Calculated properties

Formula & System & Method & Remark & Result \\
\hline
m-hafnia & selenium-for-oxygen substitution (Se$_\text{O}$), O sublattice position coordinated by 3 Hf atoms, mean separation 2.08 Å, total spin magnetization 0 μB (charge state +6), 1 μB (charge state +5), metastable state of the +5 defect & HISS & it has rearranged away from the named sites; one charge is never the lowest (negative U); an unsure charge correction; such values missed their lab check & PL band width W(0 K) for electron capture by the +6 state 0.50 eV \\
4H-silicon carbide & boron-vacancy pair (B$_\text{Si}$–V$_\text{Si}$), hexagonal–hexagonal Si site pair, spin magnetic moment per defect of 1 μB at charge 0 and 0 μB at charge -1 & HISS & the same atoms are lower as another defect; may be a broken-symmetry spin state; the spin is unsure; such values missed their lab check & PL band width W(0 K) for electron capture by the 0 state 0.60 eV; full width at half maximum of the emission band at 0 K for hole capture at charge -1 0.38 eV \\